Calculated properties

At the r2SCAN on r2SCAN+rVV10 geometries level, the fluorinated (110) face of rutile-phase TiO2 carrying 5.2 terminal and 5.2 bridging fluorine atoms per square nanometer (remark: one of several forms of this termination; the surface is metastable, as it has a lower form) shows an out-of-plane electronic dielectric constant at the center of a thin slab of 6.0.
According to r2SCAN on r2SCAN+rVV10 geometries, the reaction Si-Si + H2 → Si-H + H-Si of one molecule with one Si-Si bond in a-SiC:H with 42 at.% H (modeled as Si40C44H60) (at the bond with the lowest transition state found) (remark: barely checked against measurements; the glass is a bond-switching model; probably about 0.2 eV too low, to judge by coupled cluster on molecules) has an energy barrier relative to the most stable pre-reaction complex at the bond of 1.43 eV.
At the harmonic transition-state theory on rev-vdW-DF2 level, the reaction Ni(CH2CHCH)* → Ni* + CH2CHCH* on Ni(111) (remark: this method missed its lab check on barriers) shows a decadic logarithm of the forward rate coefficient in s⁻¹ at 200 °C of 8.9, a decadic logarithm of the forward rate coefficient in s⁻¹ at 300 °C of 9.6, a decadic logarithm of the forward rate coefficient in s⁻¹ at 400 °C of 10.0 and a log10(k_rev/s⁻¹) at 300 °C, per site at unit coverages of 11.2.
According to HSE06 ΔSCF on r2SCAN+rVV10 geometries, a Cl atom (bonded to 2 Zr of the surface) of the adsorbed product of the step MoO2Cl2 → MoO2Cl* + Cl* on bare, unpassivated (-111) surface of the monoclinic polymorph of ZrO2 (coverage 0.75 per nm²) (remark: its lab check passed, but had no case like this; the product may have lower forms) has an E_B(Cl 2p3/2) (adsorbate-free surface E_vac = 0, calibrated to one experimental line) of 203.25 eV.
According to RPBE on rescaled rev-vdW-DF2 geometries, Ru in place of one Co atom 1.9 Å below the ferromagnetic Co(0001) surface (remark: the same calculation in rev-vdW-DF2 missed its lab check on pure metals) has a Ru-for-Co substitutional energy E_subst (reference states: pure solid Ru, pure ferromagnetic solid Co) of 0.76 eV and a segregation energy ΔE_seg referenced to a like site 4.0 Å beneath the surface (negative values favour this site) of 0.09 eV.
According to r2SCAN with semicore states, a Ga atom (bonded to 4 O at 1.83 to 1.88 Å) in amorphous phase of InGaZnO4 (3 K/ps quench) (defect-free, quenched sample 2) (remark: such values missed their lab check; a learned potential made the glass) has a ⁷¹Ga NMR quadrupolar coupling parameter C_Q of 25.2 MHz.
At the transition-state theory on optB88-vdW//r2SCAN+rVV10 level, tetrakis(dimethylamido)hafnium adsorbed on a full inhibitor layer of CF3COOH (bound by CF3COOH + NH2* → C2O2F3* + NH3; 3.4 per nm²), less one molecule per cell, on NH2/NH-terminated amorphous Si3N4 (4.3 NH2/nm², 4.3 NH/nm²) (1.16 nm² cell) (remark: not checked against measurements; one patch of a glass that a learned potential made; the slab has a lower form; with estimated vibrations) shows an Arrhenius activation energy of molecular desorption at 250 °C of 0.94 eV, a log10(k_des/s⁻¹) for molecular desorption at 150 °C of 7.9, a log10(k_des/s⁻¹) for molecular desorption at 250 °C of 10.0 and a log10(k_des/s⁻¹) for molecular desorption at 350 °C of 11.5.
According to HSE06 on r2SCAN geometries, an O atom (bonded to 2 In and 1 Zn; 2.89 Å from the defect) at interstitial H (charge -1; as a hydroxyl; nearest metals Zn at 2.4 Å, Zn at 2.5 Å, In at 2.5 Å, In at 2.6 Å and In at 2.7 Å) in amorphous ternary oxide containing indium and zinc in a mole ratio of 1 to 1 (remark: such values missed their lab check; a learned potential made the glass; it may ionize in a larger cell; metals trap two of the electrons, and in HSE06 such forms are almost never as stable as charge +1; includes a lasting rearrangement of the glass) has a ¹⁷O C_Q of 4.24 MHz.
At the r2SCAN+rVV10 level, a surface Ru atom (bonded to 9 Ru, and to Ti of the adsorbate; 0.1 Å below the adsorbate-free surface's top heavy atom) beside intact adsorbed TiCl4 on bare Ru(0001) (coverage 0.99 per nm²) shows a lower end of the Ru–Ru bond-length range of 2.56 Å, a largest bonded Ru–Ru distance of 2.73 Å and a Ru–Ti bond length to the adsorbate of 2.18 Å.
According to harmonic transition-state theory on RPBE//rev-vdW-DF2, the loss of one H atom from adsorbed CHCOH to the Cu(111) surface, leaving CCOH* and H* has a decadic logarithm of the forward rate coefficient in s⁻¹ at 200 °C of -4.4, a decadic logarithm of the forward rate coefficient in s⁻¹ at 300 °C of -1.3, a decadic logarithm of the forward rate coefficient in s⁻¹ at 400 °C of 0.9, a log10(k_rev/s⁻¹) at 300 °C, per site at unit coverages of 4.4 and a log₁₀ of the surface reaction probability per collision from the gas phase at 300 °C of -9.6.
At the r2SCAN-D4/SMD//B3LYP-D4 with 12 explicit outer waters level, the aqueous half-reaction [MnCl4(H2O)2]⁻ + e⁻ ⇌ [MnCl4]²⁻ + 2 H2O (remark: the method's mean absolute error on like measurements is 0.30 V) shows a standard electrode potential relative to the standard hydrogen electrode (SHE) of 0.84 V.
At the r2SCAN+rVV10//rev-vdW-DF2 level, a (10-12)-oriented surface of hexagonal Al5 W1 (space group P6322, No. 182) (outer planes as cut: AlW/Al2/AlW/Al2 at depths of 0.0/0.5/1.0/1.5 Å) (remark: not checked against measurements) shows a surface energy (at mid-range chemical potentials) of 2.62 J/m².
At the LAK ΔSCF on r2SCAN geometries level, an O atom (neighbours Zn at 1.92 Å (which has 4 O), Zn at 1.94 Å (4 O), Zn at 1.96 Å (4 O), In at 2.17 Å (6 O); 2.98 Å from the defect) at an O vacancy (charge 0; the missing O was bonded to 2 In and 2 Zn; nearest metals In at 1.7 Å, Zn at 2.1 Å, In at 2.2 Å, Zn at 2.6 Å and Ga at 3.2 Å) in amorphous mixed oxide of indium, gallium and zinc in the atomic proportions 3:1:1 (remark: not checked against measurements; a learned potential made the glass) shows a core-electron binding energy shift ΔCEBE of O 1s from the O mean in the defect-free film of 0.09 eV.
According to LC-ωPBE-D3(BJ)/SMD//B3LYP-D4, the aqueous cleavage of the Ge-Sn bond of GeH3-SnH3 (a cluster model of GeSn) by water (3 further explicit waters, in pure water, direct path with no adduct) (remark: this method missed its lab check) has an activation free energy at 25 °C (largest rise from the reactants or any earlier minimum) of 151.0 kJ mol⁻¹ and a log10(k_Eyring/s⁻¹) per bond at 25 °C in pure water of -13.7.
According to r2SCAN+rVV10//rev-vdW-DF2, the reaction Ru(tmm)(CO)3* → Ru(CH2C(CH)CH2)(CO)3* + H* on Ru/Si-terminated CsCl-type RuSi(110) (tmm: trimethylenemethane) (remark: the same calculation in rev-vdW-DF2 missed its lab check; the barrier may be too low, as DFT didn't follow the whole path) has an activation barrier relative to the adsorbed reactant of 0.97 eV and a transition-state energy relative to the gas-phase reactant of 0.35 eV.
According to TASK on r2SCAN geometries, nitrogen-doped GaAs (F-43m) with a dopant concentration of 3.4×10²⁰ atoms/cm³ (1.56% of the arsenic replaced) (periodic array of neutral dopants, at the undoped r2SCAN lattice, no spin-orbit coupling) (remark: not checked against measurements) has a conduction electron group velocity as a fraction of the undoped band's at the filling level for one electron per dopant atom, corrected for folding by the dopant superlattice of 0.95, a conduction-band spectral weight after unfolding, at the energy one electron per impurity atom would reach of 89 %, a N character of the conduction band at the Fermi level corresponding to one electron per dopant of 1.7 % and a percentage contribution of the replaced atom to the undoped conduction band, at the level it would fill to if each dopant gave one electron of 0.6 %.
At the a collision-limit estimate on ωB97M-V//PBE0-D3(BJ) level, the gas-phase reaction YCp2(NHMe) → YCp2 + NHMe (remark: not checked against measurements) shows an upper bound on log10(k∞/s⁻¹) at 200 °C of -23.6, an upper bound on log10(k∞/s⁻¹) at 300 °C of -16.1 and an upper bound on log10(k∞/s⁻¹) at 400 °C of -10.8.
At the rev-vdW-DF2 level, Se_i (intralayer) in free-standing monolayer 1T-PtSe2 (remark: depends on the cell's size; the same atoms are lower as another defect; not checked against measurements) shows a binding energy of the free neutral atom to the sheet (positive if bound) of 0.42 eV.
At the collision-limit rate theory on r2SCAN-D4//ωB97X-D3(BJ) level, the metathesis reaction TaF5 + TiCl4 → TaClF4 + TiCl3F in the gas phase (remark: not checked against measurements; no saddle was found, and the real rate may be far lower) shows a log10 of the upper-bound bimolecular rate constant in cm³/(molecule·s) at 100 °C (high-pressure limit) of -9.9, a log10 of the upper-bound bimolecular rate constant in cm³/(molecule·s) at 200 °C (high-pressure limit) of -9.8, a log10 of the upper-bound bimolecular rate constant in cm³/(molecule·s) at 300 °C (high-pressure limit) of -9.7 and a log10 of the upper-bound bimolecular rate constant in cm³/(molecule·s) at 400 °C (high-pressure limit) of -9.6.
According to HSE06, As on Si's site in α-quartz SiO2 (space group P3221) has a distance between As and its nearest neighbor O in the +1 charge state of 1.66 Å, a displacement of As from the lattice site in charge state +1 of 0.01 Å, a distance between As and its nearest neighbor O in the -1 charge state of 1.81 Å and a displacement of As from the lattice site in charge state -1 of 0.47 Å.
At the transition-state theory on rev-vdW-DF2//r2SCAN+rVV10 (no better than guessing on published processes) level, the initial uptake of bis(acetylacetonato)dicarbonylruthenium with no inhibitor on natively oxidised molybdenum (modelled by amorphous MoO3 with 4.1 OH per square nanometre) against amorphous SiO2 with 4.1 OH per square nanometre (precursor at 10 Pa) (remark: this method missed its lab check on sticking probabilities; first steps on ideal surfaces, not a film's selectivity; one patch of a glass that a learned potential made; the slab has a lower form; this approach missed its lab check on selectivity; uptake on SiO2 is rough; uptake on oxidised Mo is rough) shows a log10(rate on oxidised Mo / rate on SiO2) at 250 °C of 4.4 and a log10(rate on oxidised Mo / rate on SiO2) at 350 °C of 2.7.
According to r2SCAN+rVV10, an N atom (bonded to 2 C and Hf) of intact adsorbed HfCp(NMe2)3 on bare, unpassivated (-111) surface of the monoclinic polymorph of HfO2 (coverage 0.76 per nm²) has a minimum N–C bond length of 1.44 Å, a max. N-C bond distance of 1.46 Å, a N–Hf bond length of 2.11 Å and a vertical offset Δz from the highest non-H atom of the pre-adsorption surface of 2.5 Å.
At the PBEsol level, orthorhombic Rb2 Sb4 Zn5 (space group Cmcm, No. 63) (r2SCAN structure, axes b < a < c) (remark: without dispersion, so weakly bound layers or chains may lie too far apart; its Fermi surface is small, so slight doping could change this greatly; it has a gap, or nearly one, in some functional, so may be no metal) shows a ρ₀λ product along a (constant mean free path approximation) of 153 ×10⁻¹⁶ Ω m², a b-axis ρ₀λ figure of merit in the constant-mean-free-path approximation of 319 ×10⁻¹⁶ Ω m², a ρλ along the c axis at constant λ of 199 ×10⁻¹⁶ Ω m² and a resistivity-mean free path product ρλ in the constant-λ approximation (from the orientationally averaged conductivity) of 204 ×10⁻¹⁶ Ω m².
At the PBE0-D3(BJ)//ωB97X-D3(BJ) level, the reactant complex of the gas-phase abstraction Rh(C2H4)2(acac) + CH3 → Rh(CH3C(O)CHC(CH2)O)(C2H4)2 + CH4 (doublet; acac: acetylacetonate) (remark: not checked against measurements) shows an enthalpy at 298 K with respect to the infinitely separated reactants of -48.6 kJ mol⁻¹.
According to r2SCAN on r2SCAN+rVV10 geometries, a C atom (bonded to 2 H, N and C) of gaseous 1-dimethylamino-2-propanol (Hdmap) (isolated molecule) has a ground-state q_Bader(C) of 0.37 e and a Bader charge of C with the core hole (hole charge included) of -0.74 e.
At the PBE0-D3(BJ) level, the gas-phase reaction InH2(NHMe) → InH3 + HN=CH2 (remark: not checked against measurements) shows a heat of reaction at 298 K (ΔH, negative if exothermic) of 135.6 kJ mol⁻¹ and a reaction entropy change at 298 K, 1 bar of 138 J/(mol K).
At the PBEsol on rescaled r2SCAN geometries level, interstitial F in RuAl (space group Pm-3m) (most stable site, F next to 2 Al and 2 Ru, F taken from HF with release of H2) (remark: not checked against measurements) shows a solution energy without ZPE correction of 4.01 eV and a dissolution energy with r2SCAN zero-point correction of 3.96 eV.
According to RPBE on r2SCAN geometries, the (111) coherent twin boundary in cubic Ni3 Si1 (space group Pm-3m, No. 221) (remark: not checked against measurements) has a fault energy per unit area of 220 mJ/m².
According to r²SCAN, an O atom (bonded to 3 In; to 3 In and 1 Ga without the defect; 2.71 Å from the defect) at an O vacancy (charge 0; the missing O was bonded to 2 In and 2 Ga; nearest metals Ga at 1.5 Å, Ga at 1.7 Å, In at 2.3 Å, In at 2.4 Å and Ga at 3.4 Å) in amorphous mixed oxide of indium, gallium and zinc in the atomic proportions 4:1:1 (remark: such values missed their lab check; a learned potential made the glass; the structure isn't a minimum in HSE06) has a ¹⁷O C_Q of 4.18 MHz and an electric-field-gradient (EFG) asymmetry η of 0.63.
According to r2SCAN on r2SCAN+rVV10 geometries, a surface Co atom (bonded to 7 Si, and to I of the adsorbate; 0.4 Å below the adsorbate-free surface's top heavy atom) beside intact adsorbed HI on bare CoSi2(111), ending in a Si-Co-Si trilayer (coverage 0.91 per nm²) (remark: at best metastable, as a reacted form is lower) has a ground-state q_Bader(Co) of -0.76 e and a Bader charge of Co with the core hole (hole charge included) of -0.52 e.
According to r2SCAN+rVV10, SiH3(NiPr2)-adsorbed hydroxylated bixbyite Y2O3 (111) surface, 3.1 bridging OH groups/nm² (coverage 0.52 per nm², intact) has a substrate deformation energy E_def,sub of 0.57 eV, an E_def(adsorbate) of 1.96 eV, an interaction energy of adsorbate and substrate frozen in their adsorbed geometries of -3.99 eV and a nonlocal dispersion contribution to the adsorption energy of -0.50 eV.
At the optB88-vdW//rev-vdW-DF2 level, the loss of one H atom from adsorbed NH2N to the Rh(111) surface, leaving NHN* and H* (remark: the same calculation in rev-vdW-DF2 missed its lab check) shows an activation barrier relative to the adsorbed reactant of 1.30 eV.